r²SCAN run on Al3O6Y (space group C2/m), -2.4% biaxial strain in the (001) plane finished: longest distance from Y to its first shell of neighbours = 2.345 Å, strain normal to the (001) plane = 1.689 %
GGA-PBEsol run on YInGa4Al2N8 (space group Pm), +2.4% uniaxial strain along [100] finished: longest distance from Y to its first shell of neighbours = 2.229 Å, mean transverse strain = -0.689 %
r²SCAN run on AuCoNbY (space group Amm2) finished: longest distance from Y to its first shell of neighbours = 2.835 Å
GGA-PBEsol run on FeB-type NiY finished: longest distance from Y to its first shell of neighbours = 2.927 Å
GGA-PBE run on Y3TaO7 (space group Cmcm), -1% biaxial strain in the (001) plane finished: longest distance from Y to its first shell of neighbours = 2.593 Å, strain normal to the (001) plane = 0.716 %
GGA-PBEsol run on fergusonite yttrium niobate (space group C2/c), +2.25% uniaxial strain along [001] finished: longest distance from Y to its first shell of neighbours = 2.373 Å, mean transverse strain = -0.637 %
GGA-PBEsol run on BaY2MnO5 (space group Immm), -0.8% uniaxial strain along [100] finished: longest distance from Y to its first shell of neighbours = 2.407 Å
GGA-PBEsol run on O8ScTa2Y (space group P2), +1.6% uniaxial strain along [010] finished: longest distance from Y to its first shell of neighbours = 2.326 Å, mean transverse strain = -0.362 %
GGA-PBEsol run on ORbTeY (space group Pmm2) finished: longest distance from Y to its first shell of neighbours = 2.139 Å
GGA-PBEsol run on La3O6Y (space group Cm), +1% biaxial strain in the (001) plane finished: longest distance from Y to its first shell of neighbours = 2.786 Å, strain normal to the (001) plane = -0.535 %